Simulation summary

formula, symmetry, case, method, remark, E_surf [J/m²]
MgIn₂Bi, No. 123, (112) surface, r2SCAN+rVV10, perhaps lowered by a distortion, 0.49